First-principles data

DFT (r2SCAN) run on K4MgW3O12 (#2) finished: elastic tensor component C45 = 0.6 GPa, elastic tensor component C46 = -1.7 GPa, elastic tensor component C56 = 1.1 GPa
r²SCAN+rVV10 run on C15H9N3O2 (#2) finished: elastic tensor component C24 = 1.9 GPa, elastic tensor component C25 = -1.1 GPa, elastic tensor component C26 = -3.4 GPa, elastic tensor component C34 = 1.1 GPa, elastic tensor component C35 = -4.2 GPa, elastic tensor component C36 = -1.9 GPa